Computed values

Task: estimate the hybrid DFT (HSE06) result for MgBi2O6 [C2/m].
Answer: lowest optical phonon at the zone centre (negative if imaginary) -149.4 cm⁻¹

Q: What does DFT (LDA) give for Mg3RhCd2 [P4/mmm]?
A: The bulk modulus is 76 GPa.

Q: What does r²SCAN-L give for AlTiPt6 [P4/mmm]?
A: The energy of formation is -0.77 eV/atom.

Q: What does DFT (r2SCAN) give for Cs2RbIrO6 [Fm-3m]?
A: The lowest optical phonon at the zone centre (negative if imaginary) is 50.83 cm⁻¹.